Calculated properties

| formula | symmetry | case | theory | remark | vertical optical ionization energy, hole to the valence band, initial charge state +1 [eV] |
|---|---|---|---|---|---|
| ZrHfO4 | Pc | Al replacing Zr (Al_{Zr}), net spin 2 μB at charge +1 and 1 μB at charge 0 | DD-r2SCAN | the same atoms are lower as another defect; the host also self-traps holes; such values missed their lab check | 2.32 |